Computed values

ordered Hf$_{0.5}$Zr$_{0.5}$O$_{2}$ (Pc, #7), Hf-site Mg adjacent to Hf-site W, polar orthorhombic phase, Hf and Zr in alternate (001) planes, charge +1, spin 1/2, about C1 symmetry, nucleus: W with 7 O at 1.77 to 2.27 Å, part of the defect, 3.77 Å from the atom with the most spin / DD-PBE0 on HSE06 geometries (remark: transition-metal guests' couplings missed their lab check; the isotropic part lacks core polarization) / anisotropic ¹⁸³W hyperfine coupling constant b (A∥ = a + 2b): -0.12 MHz